Simulation summary

[HSE] TiTe4, film, in (110) orientation,, roughly 14 Å in thickness, outermost Te sites occupied by Se: DOS within ~0.2 eV of EF = 0.151 states/eV per atom